CsRbCa2H6 (Fm-3m); HSE06; calculated VBM–CBM gap 4.4 eV